Simulation summary

According to HSE06, an As-vacancy defect near the interface of pseudomorphically strained Al0.25Ga0.75As on GaAs(001) (2.1 angstroms inside the Al0.25Ga0.75As from interface 1, at a site with 1 Al and 3 Ga bonds) (remark: one site in one model; a metastable level; not converged with the cell's size; this method missed its lab check; includes rebonding) has a vertical CTL from q = 0 to q = -1 with respect to the GaAs VBM of 0.94 eV, a reorganization energy in the final charge state, q = 0 → -1 of 0.32 eV, a vertical CTL from q = -1 to q = 0 with respect to the GaAs VBM of 0.34 eV, a reorganization energy in the final charge state, q = -1 → 0 of 0.28 eV and a configuration coordinate displacement ΔQ for the 0/-1 transition of 3.3 amu^½ Å.
According to HSE06, oxygen vacancy near the HfO2/GaAs(110) interface (distance into GaAs from interface 1 of 0.0 Å, interface 1 being the upper (110) face of GaAs against HfO2, neighbours 1 Ga + 1 Hf) (remark: one site in one model; a metastable level; this method missed its lab check; includes rebonding) has a vertical CTL from q = 0 to q = -1 with respect to the GaAs VBM of 1.71 eV, a reorganization energy in the final charge state, q = 0 → -1 of 0.47 eV, a vertical CTL from q = -1 to q = 0 with respect to the GaAs VBM of 0.26 eV, a reorganization energy in the final charge state, q = -1 → 0 of 0.98 eV and a configuration coordinate displacement ΔQ for the 0/-1 transition of 10.9 amu^½ Å.